AlScGa₄As₆ (Cm) by DFT-PBE => formation energy referenced to the Cm phases of Ga₂AlAs₃ and Ga₂ScAs₃ 4.923 meV per atom